We ran DFT-r2SCAN on an interstitial W atom in zinc-blende SiC (in the energetically most favorable arrangement on its migration route) (remark: not checked against measurements) and found that its relaxation volume (charge state +1, electron reservoir at the VBM) is 22.3 Å³ and its Ω_rel for q = +1 with E_F at the conduction-band minimum is 21.8 Å³.